{"formula": "the gas-phase reaction MoCpEt(CO)3 → MoEt(CO)3 + Cp", "xc": "PBE0-D3(BJ)", "shortest Mo-C distance to the leaving ligand in the reactant [Å]": 2.323, "longest Mo-C distance to the leaving ligand in the reactant [Å]": 2.377, "total Wiberg-Mayer bond order to the leaving ligand": 1.19, "Bader charge on the leaving ligand in the reactant [e]": -0.33, "electronic dissociation energy to unrelaxed fragments [kJ/mol]": 555}
{"formula": "gas-phase reaction Mo(cod)(CO)4 → Mo(CO)4 + cod", "case": "cod: 1,5-cyclooctadiene", "xc": "PBE0-D3(BJ)", "shortest Mo-C distance to the leaving ligand in the reactant [Å]": 2.426, "longest Mo-C distance to the leaving ligand in the reactant [Å]": 2.438, "total Wiberg-Mayer bond order to the leaving ligand": 1.05, "Bader charge on the leaving ligand in the reactant [e]": -0.12, "electronic dissociation energy to unrelaxed fragments [kJ/mol]": 306}